Computed values

Cs₃KAg₂Sb₂ (space group Pm, No. 6) by optB86b-vdW => computed band gap 1.12 eV
PdNiAu₆ (space group I4/mmm, No. 139) by r²SCAN => elastic constant C33 175.4 GPa, elastic constant C44 48.91 GPa, Poisson's ratio (Hill average) 0.433, longitudinal speed of sound in a polycrystal 3.351 km/s, transverse speed of sound in a polycrystal 1.155 km/s, elastic Debye temperature 154.1 K
Hf₂Ni₄ZnIn (space group P-3m1, No. 164), (10-10) surface, t_film = 10.8 Å by HSE06 => work function 3.82 eV
Zr3CrO (space group Cmcm) by PBEsol => formation energy -1.06 eV/atom
CaFeSn3 (space group I4mm) by SCAN+rVV10 (remark: doubtful: it includes the strain energy of another functional's geometry) => formation energy -0.21 eV/atom
MgCdO₂ (space group Pmmn, No. 59) by HSE06 => computed smallest direct gap 3.218 eV
Nb₄Co₆GaGe (space group P-6m2, No. 187) by r²SCAN => volume 12.9 Å³/atom
HfCu₈In₃ (space group P1, No. 1), neutral missing In atom (next to 12 Cu, 3 Hf and 1 In), relative to the pure elements, supercell of 36 atoms by PBEsol => formation energy 1.43 eV
lithium hexafluorophosphate (LiPF₆) (space group Fm-3m, No. 225), (110) surface, t_film = 12.9 Å by EV93 => ionization energy 8.79 eV
ScInN₂ (space group Pmma, No. 51) by MACE-MPA-0 (machine-learned potential) => shear modulus (Hill average) 100.7 GPa, Young's modulus (Hill average) 251.2 GPa, Poisson's ratio (Hill average) 0.247, longitudinal speed of sound in a polycrystal 6.861 km/s, transverse speed of sound in a polycrystal 3.974 km/s, elastic Debye temperature 570.0 K
LaBrI₂ (space group P2₁/m, No. 11), (110) surface, t_film = 11.6 Å by vdW-DF2 => electron affinity 4.65 eV
BaRh₂Zn (space group R3m, No. 160), (11-20) surface, t_film = 4.4 Å by PBEsol => density of states within about 0.2 eV of the Fermi level 1.170 states/eV per atom